DFT results

At the HSE06 hybrid DFT level, Hf substituting for Mo (next to 6 Mo, 4 Nb and 4 Ti) in Mo₃NbTi₂ [#5] (1 in 12) shows an energy of substitution of 0.90 eV.

At the r2SCAN+D3(BJ)-ATM level, As substituting for Ag in silver aluminum telluride [#122] (1 in 8) (remark: doubtful: it includes the strain energy of another functional's geometry) shows an energy of substitution of 2.06 eV.

According to GGA-PBEsol, the Ag₂Pt (1 0 0) surface [#10] (13.9 Å film) has a surface energy per unit area of 1.20 J m⁻².

At the PET-OMat-S+D3(BJ) (machine-learned potential) level, Sr substituting for Y in In₂N₄ScY [#11] (1 in 4) shows an energy of substitution of 3.13 eV.

At the DFT-LDA level, the ordered Sr₀.₂Ca₀.₈S (1 0 0) surface [#12] (17.5 Å film) shows a theoretical Eg (direct) of 1.374 eV.

According to HSE06 hybrid DFT, the Ag₂InMg₂ (1 0 0) surface [#127] (11.3 Å film) (remark: doubtful: it includes the strain energy of another functional's geometry) has a surface energy per unit area of 0.83 J m⁻².

At the mTASK level, a neutral Sb self-interstitial in Al₃In₃P₄Sb₂ [#1] (48-atom cell) shows a net spin magnetic moment per cell of 1 μ_B and a maximum atom-resolved spin moment of 0.229 μ_B.

According to HSE12s, polonium monosulfide [#1] has a theoretical widest gap in the density of states around EF of 0.971 eV and a theoretical E_LUMO − E_HOMO of 0.971 eV.

At the mBEEF level, the (11-20) surface of SrRuOsO6 [P312] (10.5 Å film) (remark: doubtful) shows a magnetic moment per atom of 0.11 Bohr magnetons per atom.

According to HSE06 hybrid DFT, the Cd₄FeOSe₄ (1 0 0) surface [#82] (18.1 Å film) has a maximum atom-resolved spin moment of 3.549 μ_B.

At the HSE06 hybrid DFT level, a neutral Cd vacancy in ordered Cd₀.₄Hg₀.₆Te [#8] (30-atom cell) shows a theoretical widest gap in the density of states around EF of 0.626 eV and a theoretical E_LUMO − E_HOMO of 0.000 eV.

According to OFR2, Cl₆CsHgIn [#149] (remark: doubtful) has a directionally averaged hole effective mass (harmonic mean) of 5.006 m₀.

At the GGA-PBEsol level, the Cl₄Gd₂S (0 0 1) surface [#15] (10.3 Å film) shows an EA of 5.81 eV.

According to r2SCAN meta-GGA, Al₃HfNiPt₂Ti₂ [#38] has a V/N of 15.7 A^3/atom.

According to AM05, a neutral Co vacancy in CoSnTi [#194] (36-atom cell, from the pure elements) (remark: doubtful: it includes the strain energy of another functional's geometry) has a ΔEf of 0.48 eV.

According to r2SCAN meta-GGA, Hf2Zr2PtAu3 [I4mm] has a crystallographic density Dx of 14.22 g/cm3, a mean distance to the closest neighbouring atom of 2.820 angstrom, a cell parameter a of 4.961 angstrom, a c-axis lattice parameter of 12.58 angstrom, a mean interatomic distance between gold and its 14 nearest neighbouring atoms of 3.112 angstrom and a mean interatomic distance between platinum and its 14 nearest neighbouring atoms of 3.107 angstrom.